{"formula": "bare Ru(0001) surface", "case": "tetrakis(tert-butoxo)hafnium adsorbed on a full inhibitor layer of acetylacetone (enol) (bound by Hacac → C5H7O2* + ½ H2; 2.5 per nm²), 1.57 nm² cell", "xc": "transition-state theory on optB88-vdW//r2SCAN+rVV10", "remark": "not checked against measurements; with estimated vibrations", "Arrhenius activation energy of molecular desorption (250 °C) [eV]": 1.37, "log10 of the rate constant of molecular desorption in s⁻¹ (150 °C)": 4.5, "log10 of the rate constant of molecular desorption in s⁻¹ (250 °C)": 7.6, "log10 of the rate constant of molecular desorption in s⁻¹ (350 °C)": 9.7}
{"formula": "Si-Si bond scission (Si cluster model: SiH2(SiH3)-SiH3, etchant: aqueous HO2⁻, O-O bond unbroken)", "case": "3 further explicit waters, etchant at 1 mol/L, associative path", "xc": "ωB97M-V/C-PCM//B3LYP-D4", "remark": "this method missed its lab check; in ωB97M-V/SMD it lies below a neighboring minimum, so is no barrier from that side", "Gibbs energy of the third transition state relative to the separated reactants (H transfer, 25 °C) [kJ/mol]": 43.8}
{"formula": "pristine W(110)", "case": "surface W atom (bonded to 10 W, and to C of the adsorbate; level with the adsorbate-free surface's top heavy atom) beside intact adsorbed CO2, coverage 0.88 per nm²", "xc": "PBEsol ΔSCF on r2SCAN+rVV10 geometries", "remark": "its lab check passed, but had no case like this; at best metastable, as a reacted form is lower", "core-level W 4f7/2 binding energy (from the Fermi level, calibrated to one measured line) [eV]": 31.06, "core-level W 4f7/2 binding-energy shift (relative to the substrate's own line) [eV]": -0.33}
{"formula": "gaseous RhFCl", "case": "name: chlorofluororhodium", "xc": "PBE0-D3(BJ)//ωB97X-D3(BJ)", "remark": "the doublet is spin-contaminated, so the true gap may differ much", "electronic energy of the doublet relative to the quartet [eV]": 0.37}
{"formula": "TiN (100), bare", "case": "reaction Ru(dmbd)(CO)3 → Ru(dmbd)(CO)2* + CO* (Ru(dmbd)(CO)3 = tricarbonyl(2,3-dimethylbutadiene)ruthenium) at a full inhibitor layer of aniline (bound by aniline → C6H6N* + ½ H2; 4.5 per nm²), less one molecule per cell,, 1.78 nm² cell, gas at 10 Pa", "xc": "transition-state theory on rev-vdW-DF2//r2SCAN+rVV10", "remark": "not checked against measurements; with estimated vibrations", "Arrhenius activation energy of the reaction from the adsorbed state (250 °C) [eV]": 1.25, "log10 of the rate constant of the reaction from the adsorbed state in s⁻¹ (250 °C)": 1.0, "log10 of the forward rate per site in s⁻¹, ignoring the reverse reaction (250 °C)": -12.2}
{"formula": "HgTl", "sg": "Pm-3m, cubic", "case": "r2SCAN structure", "xc": "DFT-PBEsol", "mean Fermi velocity [×10⁵ m/s]": 12.2}
{"formula": "isolated slab with 10 metal-atom layers built from bulk ferroelectric Pca21 ZrO2 in the (111) orientation", "case": "polar axis c, bare", "xc": "r2SCAN+rVV10", "remark": "the same calculation in HSE06 missed its lab check; the k-mesh can miss a band edge", "ionisation energy (from the bulk band edge, polarization's positive face) [eV]": 5.76, "ionisation energy (from the bulk band edge, polarization's negative face) [eV]": 9.06}
{"formula": "tetragonal germanium dioxide", "case": "Cl-for-O substitution, charge +1", "xc": "DFT-r2SCAN", "remark": "rough, as an atom is too loosely held to be harmonic", "on-site force constant of Cl (softest direction) [eV/Å²]": 2.5, "on-site force constant of Cl (intermediate direction) [eV/Å²]": 20.9, "on-site force constant of Cl (stiffest direction) [eV/Å²]": 35.0}
{"formula": "CH3N(CH3)CH2CHNCH3 on Ni/Si-terminated NiSi(111)", "xc": "optB88-vdW//rev-vdW-DF2", "remark": "the same calculation in rev-vdW-DF2 missed its lab check on binding energies", "harmonic free energy of adsorption at 10 Pa (200 °C) [eV]": -1.19, "harmonic free energy of adsorption at 10 Pa (300 °C) [eV]": -0.87, "harmonic free energy of adsorption at 10 Pa (400 °C) [eV]": -0.54}
{"formula": "activated complex through which Si2H6 oxidatively adds to IrCl(CO)3 in the gas phase to yield Ir(SiH3)2Cl(CO)3", "case": "singlet path", "xc": "ωB97X-D3(BJ)", "Si-Si distance (breaking bond) [Å]": 2.39, "Si-Si Mayer bond order (breaking bond)": 0.93, "Ir-Si distance (shorter forming bond) [Å]": 2.89, "Ir-Si Mayer bond order (shorter forming bond)": 0.14, "Ir-Si distance (longer forming bond) [Å]": 2.91, "Ir-Si Mayer bond order (longer forming bond)": 0.11}
{"formula": "Si(100)-(2×1), with one H on each dimer atom", "case": "etch step H2O2(g) → H2O (near the surface, with no covalent bond to it) + O (on the site's own Si and its neighbour Si), with the surface's Si-Si parted (the first reaction of H2O2 near the Si-H end group's bond of (*Si)2(*SiH)SiH), 1.18 nm² cell", "xc": "r2SCAN+rVV10", "remark": "not checked against measurements", "adsorption energy before reaction (negative if bound) [eV]": -0.30, "reaction energy (from the separated reactants to the product) [eV]": -5.41}
{"formula": "H_i near the a-Hf0.5Zr0.5O2/a-SiO2 interface", "case": "4.5 Å into the amorphous Hf0.5Zr0.5O2 from interface 1, bonded to 1 O at charge +2, bonded to 1 Hf + 1 Zr at charge -2", "xc": "DFT-HSE06", "remark": "one site in one model; a metastable level; the H stays a proton, with its electrons on the stack's own atoms; its depth differs with its charge; this method missed its lab check; includes rebonding", "vertical level above valence band of amorphous Hf0.5Zr0.5O2 (charge -1 to 0) [eV]": 0.14, "relaxation energy after the vertical transition (charge -1 to 0) [eV]": 2.45, "mass-weighted displacement ΔQ between the charge states (0/-1) [amu^½ Å]": 8.6}